Computed values

DFT (PBEsol) predicts that Sn substituting for Mn in MnZnS2 [P3m1] (1 in 9) (remark: not the ground state) has a calculated largest energy gap near the Fermi level of 0.316 eV and a calculated HOMO-LUMO gap of 0.316 eV.
DFT (PBEsol) gives Zn$_{3}$Mg$_{2}$S$_{4}$Se [Cm] a calculated largest energy gap near the Fermi level of 1.732 eV and a calculated HOMO-LUMO gap of 1.732 eV.
PBE0@PBE predicts that Zn$_{2}$HgCd$_{3}$S$_{6}$ [Cm] has a calculated largest energy gap near the Fermi level of 2.733 eV and a calculated HOMO-LUMO gap of 2.733 eV.
DFT (PBEsol) gives AuNa$_{3}$S$_{2}$ [R$\bar{3}$c] a calculated largest energy gap near the Fermi level of 2.374 eV and a calculated HOMO-LUMO gap of 2.374 eV.
PBE0 predicts that Ag on the Ge site ($\mathrm{Ag_{Ge}}$) in SiGeO$_{4}$ [Cmmm] (-2.25% biaxial strain in the (001) plane ({001} in the parent tetragonal cell), 1/4 doping) (remark: doubtful: a missing or small moment may come from starting with too little spin, or none) has a calculated largest energy gap near the Fermi level of 2.561 eV, a calculated HOMO-LUMO gap of 0.000 eV, a total magnetization of the cell of 0.000 μ_B and a max. atomic spin moment m$_{s}$ of 0.000 μ_B.
DFT (PBE) gives Y on the Ca site ($\mathrm{Y_{Ca}}$) in cotunnite-type CaH$_{2}$ (1/8 substitution) a calculated largest energy gap near the Fermi level of 2.847 eV and a calculated HOMO-LUMO gap of 0.000 eV.
DFT-LDA gives a neutral Rb-on-Au antisite in RbAuSe [Cmcm] (under +1.5% of biaxial strain in the (001) plane, 24-atom cell) a calculated largest energy gap near the Fermi level of 1.414 eV and a calculated HOMO-LUMO gap of 1.414 eV.
HSE06@PBE predicts that S substituting for Se (site 3 of 3) in InGa3TeSe3 [P3m1] (1 in 12) has a calculated largest energy gap near the Fermi level of 0.749 eV and a calculated HOMO-LUMO gap of 0.749 eV.
DFT (PBEsol) predicts that Al substituting for Ga in InGaO3 [R3c] (1 in 8) has a calculated largest energy gap near the Fermi level of 1.785 eV and a calculated HOMO-LUMO gap of 1.785 eV. Experiment gives undoped InGaO3 (β-Ga2O3 type, C2/m) a band gap of 3.3 eV (approximate).
revPBE gives O on the F site ($\mathrm{O_{F}}$) (site 2 of 4) in NiMg$_{3}$F$_{8}$ [P2/m] (dopant: O, 6.25%) a calculated largest energy gap near the Fermi level of 2.291 eV and a calculated HOMO-LUMO gap of 0.127 eV.
DFT-LDA predicts that Zn substituting for Ga in GaAl3PAs3 [R3m] (1 in 4) has a calculated largest energy gap near the Fermi level of 1.217 eV and a calculated HOMO-LUMO gap of 0.000 eV.
PBE0@PBE gives a neutral O-site vacancy ($\mathrm{V_{O}}$) (site 3 of 8) in SnGeSi$_{6}$O$_{16}$ [C2] (supercell of 24 atoms) a calculated largest energy gap near the Fermi level of 6.199 eV and a calculated HOMO-LUMO gap of 6.199 eV.